Simulation summary

H2O adsorbed on bare Si(111), with adatoms and rest atoms (2×2), coverage 0.65 per nm², intact by rev-vdW-DF2//r2SCAN+rVV10 (remark: the same calculation in r2SCAN+rVV10 missed its lab check) → E_ads (negative for stable adsorption) -0.33 eV
N₂O on hydroxylated m-HfO₂(1̄11) (2.3 terminal OH, 2.3 bridging OH, 2.3 H₂O per nm²), not dissociated, surface concentration 0.76E14 cm-2 by r2SCAN+rVV10 (remark: not checked against measurements) → E_ads (negative for stable adsorption) -0.52 eV
Pt(MeCp)Me3 adsorbed on fluorinated α-Al2O3(0001), with 15.3 bridging F per nm², not dissociated, surface concentration 0.73E14 cm-2 by HSE06-D3//r2SCAN+rVV10 (remark: not checked against measurements) → E_ads (negative for stable adsorption) -0.62 eV
TaCl₅(ads) on a-SiO₂, OH site density 4.1 /nm², not dissociated, surface concentration 0.69E14 cm-2 by HSE06-D3//r2SCAN+rVV10 (remark: the same calculation in r2SCAN+rVV10 missed its lab check; one small patch, and a learned potential made the glass; the surface is metastable, as it has a lower form) → E_ads (negative for stable adsorption) -1.23 eV
MeSH adsorbed on bare NiSi(010), in the setting Pnma, whose b is the shortest axis, coverage 0.89 per nm², intact by rev-vdW-DF2 (remark: not checked against measurements; may include a relaxation of the slab itself; the thin slab distorts; the surface is metastable, as it has a lower form; at best metastable, as a reacted form is lower in r2SCAN+rVV10) → E_ads (negative for stable adsorption) -0.95 eV
MoO₂I₂(ads) on Mo(111) by rev-vdW-DF2 (remark: this method missed its lab check; a bond is so stretched that an adsorbate may be little more than its pieces; some starts fell apart, so it may be short-lived) → adsorption energy (negative values indicate binding) -7.29 eV, formation energy referenced to solid Mo and gas-phase HI, H₂O and H₂ -7.86 eV
InMe3 adsorbed on TiN(111), with a full layer of O in the places of the next N, not dissociated, surface concentration 1.08E14 cm-2 by rev-vdW-DF2 (remark: not checked against measurements; an idealized termination; at best metastable, as a reacted form is lower in r2SCAN+rVV10) → E_ads (negative for stable adsorption) -0.56 eV
MeSH adsorbed on Ir(111), with a quarter layer of O in fcc hollows (2×2), not dissociated, surface concentration 0.98E14 cm-2 by r2SCAN+rVV10 (remark: not checked against measurements) → E_ads (negative for stable adsorption) -1.81 eV
SiH₃(NiPr₂) on an initially clean (100) surface of MgO, not dissociated, surface concentration 0.71E14 cm-2 by RPBE-D3//r2SCAN+rVV10 (remark: not checked against measurements) → E_ads (negative for stable adsorption) -1.16 eV
NF₃ precursor or gas species adsorbed on hydroxylated anatase TiO₂(001), terminal OH site density 4.7/nm², not dissociated, surface concentration 0.78E14 cm-2 by ωB97M-V//r2SCAN+rVV10 (remark: not checked against measurements; the real surface's reconstruction is left out; at best metastable, as a reacted form is lower in r2SCAN+rVV10) → E_ads (negative for stable adsorption) -0.26 eV
bis(1-dimethylamino-2-methyl-2-propoxo)tin adsorbed on bare Cu(111), not dissociated, surface concentration 0.67E14 cm-2 by vdW-DF2 (remark: the same calculation in r2SCAN+rVV10 missed its lab check; partly dissociated, with a bond stretched by over 18%) → E_ads (negative for stable adsorption) -0.96 eV
W(NtBu)2(NMe2)2 adsorbed on amorphous Si3N4 with 4.3 NH2 and 4.3 NH per nm², coverage 0.43 per nm², intact by r2SCAN+rVV10 (remark: not checked against measurements; partly dissociated, with a bond stretched by over 18%; one small patch, and a learned potential made the glass; the surface is metastable, as it has a lower form; a bond of the surface opens) → E_ads (negative for stable adsorption) -1.43 eV
AlHCl₂* on Al/Ni-terminated NiAl(110) by optB88-vdW//rev-vdW-DF2 (remark: the same calculation in rev-vdW-DF2 missed its lab check) → adsorption energy (negative values indicate binding) -1.85 eV, formation energy (reference species: Al(s), HCl(g), H₂(g)) -3.76 eV
Mo(C₆H₆)₂(ads) on Si₀.₅Ge₀.₅(100)-(2×1)-H, with two H per dimer, one on each atom, not dissociated, surface concentration 0.82E14 cm-2 by rev-vdW-DF2//r2SCAN+rVV10 (remark: not checked against measurements; the gap nearly closes, so it's sensitive to the cell and method; one random arrangement of the alloy) → E_ads (negative for stable adsorption) -0.55 eV
RuO₄ on an unpassivated Ge(100) wafer surface, p(2×2) with buckled dimers, not dissociated, surface concentration 0.78E14 cm-2 by RPBE-D3//r2SCAN+rVV10 (remark: the same calculation in r2SCAN+rVV10 missed its lab check) → E_ads (negative for stable adsorption) -2.34 eV